crystal  symmetry  case  functional  remark  result
ZnLa₂C₂ (zinc lanthanum carbide)  I4/mmm  -  MACE-MPA-0 (machine-learned potential)  -  GH 39.56 GPa; polycrystalline Young's modulus (Hill) 100.9 GPa; C11 117.0 GPa; C12 48.38 GPa; C13 47.67 GPa; C33 155.7 GPa
BaPb3  R-3m  +2.25% uniaxial strain along [0001]  DFT-PBEsol  -  density of electronic states g(E) within roughly 0.4 eV on either side of the Fermi level 0.503 states/eV per atom; uniaxial stress (tension positive) 1.288 GPa
Ti₅Co intermetallic  Cmmm  -  hybrid DFT (HSE06)  doubtful: it includes the strain energy of another functional's geometry  enthalpy of formation 0.01 eV atom⁻¹
TaMoIrRh intermetallic  Pmmm  -  rev-vdW-DF2  -  density of electronic states g(E) within roughly 0.2 eV on either side of the Fermi level 0.794 states/eV per atom; GH 132.4 GPa; polycrystalline Young's modulus (Hill) 344.3 GPa; Poisson's ratio (Hill) 0.300; longitudinal sound speed in the polycrystalline material 5.445 km s⁻¹; transverse sound velocity vt of the polycrystalline aggregate 2.911 km s⁻¹
γ-Ti₃O₅  -  -1.2% uniaxial strain along [100]  PET-MAD-S 1.6 (machine-learned potential)  -  strain energy 0.597 meV atom⁻¹; uniaxial stress (tension positive) -1.505 GPa
Rb₃KCu₂Sb₂ (rubidium potassium copper antimonide)  Pm  -2.4% uniaxial strain along [100]  PET-OMAD-S (machine-learned potential)  -  volume per atom 33.8 Å^3/atom
Ni₃Bi intermetallic  I4/mmm  -  DFT (r2SCAN)  -  density of electronic states g(E) within roughly 0.2 eV on either side of the Fermi level 0.834 states/eV per atom; Fermi velocity averaged over the Fermi surface 3.551 10⁵ m/s; GH 35.75 GPa; polycrystalline Young's modulus (Hill) 99.68 GPa; C11 207.8 GPa; C12 128.0 GPa
SrCF  C2/m  -3% biaxial strain in the (001) plane  DFT-PBEsol  -  volume per atom 16.7 Å^3/atom
ScPt₂Ga₇ intermetallic  I4/mmm  -  TM  -  density of electronic states g(E) within roughly 0.2 eV on either side of the Fermi level 0.272 states/eV per atom
CsRb₃Rh₂Sb₄ (cesium rubidium rhodium antimonide)  Amm2  -  DFT (r2SCAN)  doubtful  density of electronic states g(E) within roughly 0.2 eV on either side of the Fermi level 0.423 states/eV per atom
CuMn₂NbO₆ (copper manganese niobium oxide)  R3  -  vdW-DF-cx  doubtful: it includes the strain energy of another functional's geometry  enthalpy of formation -1.97 eV atom⁻¹
HfZrZn₁₂In₂ intermetallic  I4/mmm  on the lattice of HfZrPd12In2  DFT (r2SCAN)  -  density of electronic states g(E) within roughly 0.4 eV on either side of the Fermi level 0.416 states/eV per atom
C₂H₆Cd  P2₁/c  -  PET-OMat-S (machine-learned potential)  doubtful: it includes the strain energy of another functional's geometry  enthalpy of formation -0.05 eV atom⁻¹
Fe₃Al intermetallic  Fm3̄m  +1.5% uniaxial strain along [110]  MS-B86bl  doubtful: the cells may differ in a second way, such as a distortion that only some of them made, so their differences needn't come from the stated change  volume per atom 11.8 Å^3/atom
Au₈In₂Bi intermetallic  P1̄  +0.8% biaxial strain in the (100) plane  MACE-MPA-0 (machine-learned potential)  doubtful  strain energy 0.316 meV atom⁻¹; mean biaxial stress (tension positive) 0.301 GPa
C3Cl3N3  C2/c  -  HSE06+D3  -  computed bandgap energy 5.36 eV